* Zr2Ni2Ag (#127), (101) facet, 8.9 Å thick film: r2SCAN+rVV10 electron work function 3.6 eV
* ScZrTi2P2 (I4mm), (100) surface, 5.5 Å film: LDA calculated Eg 0.0 eV
* ScAg2Zn (#99), (110) facet, 7.0 Å thick film: r2SCAN+D3(BJ) DOS within ~0.2 eV of EF 0.616 states/eV per atom
* PdNiGe (#129), In atom occupying a Pd lattice site (InPd), with 25% indium: HSE06 DOS within ~0.4 eV of EF 0.341 states/eV per atom
* KAg2SbSe4 (I-42m): PBEsol atomic volume 28 Å³/atom
* MgSc2Br6 (#12), free-standing 2D crystal, 1-layer: r²SCAN electron work function 3.6 eV
* Ac2S2Te (P-3m1), (10-11) surface, 11.1 Å film: rev-vdW-DF2 VBM depth below vacuum 3.1 eV
* Gd2Pd4Si3Ge (#38): HSE06 DOS within ~0.4 eV of EF 0.375 states/eV per atom, spin polarisation near the Fermi level -6.01 %, largest on-site spin moment 7.119 μ_B, excess enthalpy over a mechanical mixture of I4/mmm GdPd2Si2 and I4/mmm GdPd2Ge2 -0.996 meV/atom
* La2InGe (#38): PBEsol DOS within ~0.4 eV of EF 0.900 states/eV per atom
* Ba2LaZrO6 (#12), neutral missing O atom (VO) (4-fold site), 30-atom simulation cell, with respect to the elemental phases: r²SCAN energy of formation -0.6 eV
* ordered SiSe0.5S0.5 (#1): mTASK hole effective mass mh* harmonically averaged over directions 0.540 m_e
* BaCuSn (P63/mmc), Ni substituting for Cu, 1 in 8: HSE06 substitution energy E_sub 0.5 eV